First-principles data

crystal	space group	system	theory	calculated smallest direct gap [eV]
rhombohedral ZnCaAsCl	R-3m	2D form, 2 monolayers	LDA (VWN)	0.755